tetragonal Os2PuSi2 [No. 139], (100) slab, 8.2-Å-thick slab; r2SCAN; density of states within about 0.2 eV of the Fermi level: 0.991 states/eV per atom; spin polarisation near the Fermi level: 39.88 %; largest spin moment on one atom: 5.180 μB
monoclinic Au4Ca3Ge2 [No. 12]; r2SCAN; lattice constant a: 10.68 Å; lattice constant b: 4.551 Å; lattice constant c: 8.756 Å; density: 8.922 g/cm³; mean distance to the nearest neighbour: 2.747 Å; β of the conventional cell: 112.8 °
triclinic CCrNTi [No. 2], C_N^0, 32-atom host supercell, chemical potentials taken from the elemental phases; MACE-MPA-0 (machine-learned potential) (remark: doubtful); formation energy: 1.35 eV
tetragonal Al3FeSc4 [No. 123], (110) slab, 11.3-Å-thick slab; LDA; density of states within about 0.2 eV of the Fermi level: 0.832 states/eV per atom